Task: estimate the optB86b-vdW result for LaCoC (space group P42/mmc).
Answer: DOS near E_F (about ±0.4 eV) 0.737 states/eV per atom

Q: What does HSE06 give for silicon on the carbon site (site 2 of 6) in rhombohedral Al4Hf2ZrC6 (space group R3m, No. 160) (1 in 24)?
A: The DOS near E_F (about ±0.4 eV) is 0.105 states/eV per atom.

Task: estimate the HSE06 result for tetragonal LaRhAl4Si2 (space group P4/mmm, No. 123).
Answer: DOS near E_F (about ±0.4 eV) 0.242 states/eV per atom

Q: What does rev-vdW-DF2 give for monoclinic SnWMoSe3S3 (space group Cm, No. 8)?
A: The average volume per atom is 21 Å³/atom.

Task: estimate the PBEsol result for antimony on the silicon site (site 1 of 3) in breyite (CaSiO3) (1 in 6).
Answer: ΔE_sub 6.6 eV

Task: estimate the PBEsol result for tin on the indium site in tetragonal Np2Ni2In (space group P4/mbm, No. 127) (1 in 6) (remark: not the ground state).
Answer: DOS near E_F (about ±0.4 eV) 2.707 states/eV per atom, spin polarisation of the electronic states near the Fermi level 73.94 %, net spin magnetisation per cell 42.56 Bohr magnetons and highest spin magnetic moment among all atomic sites 3.158 Bohr magnetons

Q: What does r2SCAN+SOC give for tetragonal ordered Cd0.5Zn0.5S(100) (space group P-4m2, No. 115) (9.8 Å film) (remark: doubtful: it includes the strain energy of another functional's geometry)?
A: The surface formation energy is 0.5 J/m².

Task: estimate the rev-vdW-DF2 result for tetragonal Zr2MoGe2(100) (space group P4/mbm, No. 127) (13.6 Å film).
Answer: vacuum work function 4.1 eV

Task: estimate the PBEsol result for FeAsO4 (space group C2).
Answer: a-axis lattice constant 7.461 angstrom, b 7.855 angstrom and unit cell dimension c 5.276 angstrom

Q: What does LDA give for the (100) surface of CsHSe (space group P21/m) (9.5 Å film)?
A: The ionization energy is 4.2 eV.

Task: estimate the PBEsol result for lead on the silver site in trigonal RbKAg2Te2 (space group P-3m1, No. 164) (1 in 8) (remark: doubtful: the moment doesn't fit the electron count, so bands are partly filled on this k-mesh).
Answer: computed widest band gap in the vicinity of the Fermi level 0.464 eV and computed HOMO-LUMO gap 0.000 eV

Task: estimate the r²SCAN result for tetragonal RuNbO4(110) (space group I4_1md, No. 109) (7.2 Å film).
Answer: DOS near E_F (about ±0.2 eV) 0.291 states/eV per atom, spin polarisation of the electronic states near the Fermi level -94.89 % and highest spin magnetic moment among all atomic sites 0.754 Bohr magnetons